Mg13Cr3S16 in #204 was studied in r2SCAN meta-GGA, where its magnetization M equals 0.38 μ_B/atom.
Dy4ScS7 in C2/m was studied in r²SCAN+rVV10 (remark: 4f moments left out), where its magnetization M equals 0.00 μ_B/atom.
trirutile magnesium antimonate was studied in r2SCAN meta-GGA, where its magnetization M equals 0.00 μ_B/atom.
Within r2SCAN meta-GGA, Zr2SnO2 in #139 is found to have a magnetization M of 0.00 μ_B/atom.